Calculated properties

Calculations on rhombohedral ordered Mg$_{0.5}$Zn$_{0.5}$SnO$_{3}$ (space group R3) with HSE06 yield a calculated smallest direct gap of 3.96 eV. Calculations on orthorhombic PuRhBi (space group Pnma) with r2SCAN+rVV10 yield a total magnetic moment per atom of 0.0 μB per atom.